Computed values

WCu5 (space group P-62m) | r2SCAN+SOC | volume per atom: 12.2 Å3/atom